Calculated properties

Within DD-RSH-CAM, Li incorporated on the Zn sublattice in indium gallium zinc oxide (ZnInGaO4) in R3m (remark: this charge state isn't settled) is found to have a minimum Li–O interatomic distance in charge state +3 of 1.79 Å, an off-centre displacement of the Li atom at charge +3 of 0.55 Å, a minimum Li–O interatomic distance in charge state +2 of 1.87 Å, an off-centre displacement of the Li atom at charge +2 of 0.52 Å, a minimum Li–O interatomic distance in charge state -1 of 2.01 Å and an off-centre displacement of the Li atom at charge -1 of 0.01 Å.
Within DFT-HSE06, Li incorporated on the Zr sublattice in tetragonal zirconia (remark: this charge state isn't settled) is found to have a minimum Li–O interatomic distance in charge state +3 of 1.80 Å and an off-centre displacement of the Li atom at charge +3 of 0.71 Å.
Within DD-RSH-CAM, Li in an interstitial position in fluorite ceria (remark: this charge state isn't settled) is found to have a minimum Li–O interatomic distance in charge state +1 of 2.29 Å and a minimum Li–O interatomic distance in charge state 0 of 2.31 Å.
Within DFT-HSE06, Li incorporated on the Ti sublattice in rutile (titanium dioxide) (remark: this charge state isn't settled) is found to have a minimum Li–O interatomic distance in charge state +1 of 1.85 Å, an off-centre displacement of the Li atom at charge +1 of 0.30 Å, a minimum Li–O interatomic distance in charge state 0 of 1.84 Å, an off-centre displacement of the Li atom at charge 0 of 0.39 Å, a minimum Li–O interatomic distance in charge state -3 of 2.08 Å and an off-centre displacement of the Li atom at charge -3 of 0.00 Å.
Within DFT-HSE06, interstitial Li in cubic Sc2O3 in Ia-3 (remark: this charge state isn't settled) is found to have a minimum Li–O interatomic distance in charge state -1 of 2.01 Å, a minimum Li–O interatomic distance in charge state -2 of 1.93 Å and a minimum Li–O interatomic distance in charge state -3 of 1.90 Å.